## amorphous InGaZnO4 quenched at 270 K/ps, O atom (neighbours Ga at 1.82 Å (which has 4 O), In at 2.11 Å (5 O), In at 2.12 Å (4 O); 2.46 Å from the defect) at an O vacancy with one H 3.0 Å away (charge 0; as H on metal; the missing O was bonded to 1 In, 1 Ga and 1 Zn; the metals nearest to the vacant site are Zn at 1.7 Å, In at 2.1 Å, Ga at 2.5 Å, Zn at 3.2 Å and Zn at 3.5 Å)
r2SCAN meta-GGA results
remark: a learned potential made the glass; this form is never the stable one in HSE06
s-like net spin within the atom's PAW radius: 0.004 electrons
p-projected spin density integrated over the atomic PAW sphere: 0.054 electrons